ordered GaSb0.875P0.125 (#216) was studied in PET-OMAD-S+D3(BJ) (machine-learned potential), where its mixing enthalpy with respect to F-43m GaP and F-43m GaSb equals 24.84 meV per atom.
Within hybrid DFT (HSE06), ordered GaSb0.75P0.25 (#215) is found to have a mixing enthalpy with respect to F-43m GaP and F-43m GaSb of 52.59 meV per atom.